[HSE06] zeta′-Au₅Sn: electronic DOS in a window of about ±0.4 eV centered on the Fermi energy = 0.240 states/eV per atom
[LDA (VWN)] tetra-auricupride (AuCu), Ag_Au, 25% Ag-doped: electronic DOS in a window of about ±0.4 eV centered on the Fermi energy = 0.303 states/eV per atom
[AM05] BaIrGa2 in P63/mmc, neutral H interstitial, 32-atom cell: electronic DOS in a window of about ±0.4 eV centered on the Fermi energy = 0.661 states/eV per atom
[r2SCAN] Zr2NbVN4 in P1: electronic DOS in a window of about ±0.4 eV centered on the Fermi energy = 0.270 states/eV per atom
[LDA] Mg4Au3In in R-3m, Mn substituting for Mg (next to 5 Au, 3 In and 6 Mg), 25% Mn: electronic DOS in a window of about ±0.4 eV centered on the Fermi energy = 0.410 states/eV per atom, spin polarisation in the vicinity of the Fermi level = -21.80 %, net spin magnetic moment per cell = 3.606 μB, highest spin magnetic moment among all atomic sites = 3.516 μB
[BEEF-vdW] hafnium vanadium carbide (Hf₃VC₄) in Pm-3m: electronic DOS in a window of about ±0.4 eV centered on the Fermi energy = 0.367 states/eV per atom
[HSEsol] Fe-Al compound FeAl₆ in Cmcm: electronic DOS in a window of about ±0.4 eV centered on the Fermi energy = 0.245 states/eV per atom
[r2SCAN] La-Pd-Zn compound LaPdZn in P31m: electronic DOS in a window of about ±0.4 eV centered on the Fermi energy = 0.649 states/eV per atom
[OFR2] La-Rh-Au compound La₅Rh₂Au in Fmmm: electronic DOS in a window of about ±0.4 eV centered on the Fermi energy = 1.064 states/eV per atom
[LDA] hafnium telluride (Hf₃Te₂) in I4/mmm, Al_Hf (10-fold site), 6.67% Al-doped: electronic DOS in a window of about ±0.4 eV centered on the Fermi energy = 0.569 states/eV per atom
[PBEsol] copper niobium oxide (Cu₃Nb₂O₈) in P-1, Sc_Cu (site 2 of 2), 16.7% Sc-doped (remark: not the ground state; doubtful: two programs disagree under PBEsol): electronic DOS in a window of about ±0.4 eV centered on the Fermi energy = 0.247 states/eV per atom, spin polarisation in the vicinity of the Fermi level = -62.93 %, net spin magnetic moment per cell = 4 μB
[OFR2] CsCl-type neptunium arsenide in Pm-3m: electronic DOS in a window of about ±0.4 eV centered on the Fermi energy = 1.813 states/eV per atom, spin polarisation in the vicinity of the Fermi level = 89.69 %, highest spin magnetic moment among all atomic sites = 3.824 μB [lab value: NpAs (Fm-3m): ordered moment 2.5 μB (for Np, 4.2 K)]
[optB88-vdW] strontium lanthanum yttrium oxide (Sr₂LaYO₈) in Cm: electronic DOS in a window of about ±0.4 eV centered on the Fermi energy = 0.942 states/eV per atom
[r2SCAN] Cs-Rb-Hg compound Cs₃RbHg₄ in P1: electronic DOS in a window of about ±0.4 eV centered on the Fermi energy = 0.677 states/eV per atom, CsHg–RbHg mixing energy (P-1 endmembers as reference) = 1.985 meV per atom
[HSE06] Sn3Ge5 in Fmm2: electronic DOS in a window of about ±0.4 eV centered on the Fermi energy = 0.038 states/eV per atom
[HISS] Zr3Pt5 in P4/mmm, Na substituting for Zr (14-fold site), 1 in 12: electronic DOS in a window of about ±0.4 eV centered on the Fermi energy = 0.381 states/eV per atom
[PBEsol] hafnium zirconium titanium nitride (HfZr₂Ti₂N₅) in Immm, V_Zr[0], supercell of 50 atoms: electronic DOS in a window of about ±0.4 eV centered on the Fermi energy = 0.359 states/eV per atom
[HISS] Sr-Mg-Sn compound SrMg₂Sn₂ in P4/nmm, Srᵢ[0], supercell of 30 atoms: electronic DOS in a window of about ±0.4 eV centered on the Fermi energy = 0.120 states/eV per atom
[PBEsol+SOC] Co-Ni-Zn compound Co₂Ni₈Zn in C2/m: electronic DOS in a window of about ±0.4 eV centered on the Fermi energy = 1.222 states/eV per atom, highest spin magnetic moment among all atomic sites = 1.700 μB, maximum on-site orbital magnetic moment (absolute value) = 0.069 μB
[optB88-vdW] NbZn2Ga in P4/mmm: electronic DOS in a window of about ±0.4 eV centered on the Fermi energy = 0.230 states/eV per atom
[HISS] Sn₃GeTe₄ in Amm2: electronic DOS in a window of about ±0.4 eV centered on the Fermi energy = 0.168 states/eV per atom
[r2SCAN] Co-Ni-Cu compound CoNiCu₂ in P3m1: electronic DOS in a window of about ±0.4 eV centered on the Fermi energy = 0.698 states/eV per atom, spin polarisation in the vicinity of the Fermi level = -57.33 %, highest spin magnetic moment among all atomic sites = 1.970 μB
[r2SCAN] Ta-Nb compound Ta₁₀Nb₃ in P-1: electronic DOS in a window of about ±0.4 eV centered on the Fermi energy = 1.279 states/eV per atom
[GAM] silver tin antimonide (Ag₁₂Sn₃Sb) in Fmm2: electronic DOS in a window of about ±0.4 eV centered on the Fermi energy = 0.254 states/eV per atom
[PBEsol] Hf-Nb-Zn compound HfNbZn₂ in P4/mmm: electronic DOS in a window of about ±0.4 eV centered on the Fermi energy = 0.644 states/eV per atom
[LDA] silver tin fluoride (AgSnF₆) in P-1: electronic DOS in a window of about ±0.4 eV centered on the Fermi energy = 0.520 states/eV per atom
[HISS] Ti2AlC MAX phase in P63/mmc: electronic DOS in a window of about ±0.4 eV centered on the Fermi energy = 0.257 states/eV per atom
[GFN1-xTB (tight binding)] zirconium monosulfide (ZrS) in P4/nmm: electronic DOS in a window of about ±0.4 eV centered on the Fermi energy = 3.405 states/eV per atom
[r2SCAN] La2RhPdGe4 in Pm, neutral Ge vacancy (site 2 of 4), 32-atom cell: electronic DOS in a window of about ±0.4 eV centered on the Fermi energy = 0.474 states/eV per atom
[HSE06] NiPdGe2 in Pmn21: electronic DOS in a window of about ±0.4 eV centered on the Fermi energy = 0.232 states/eV per atom
[PBEsol] Sc4Co3Ga in P4/mmm, neutral Co vacancy (site 1 of 2), 32-atom cell: electronic DOS in a window of about ±0.4 eV centered on the Fermi energy = 0.595 states/eV per atom, spin polarisation in the vicinity of the Fermi level = 5.39 %
[PBEsol] copper selenophosphate (Cu₃PSe₄) in P-43m, As_Se, site fraction 1/16: electronic DOS in a window of about ±0.4 eV centered on the Fermi energy = 0.411 states/eV per atom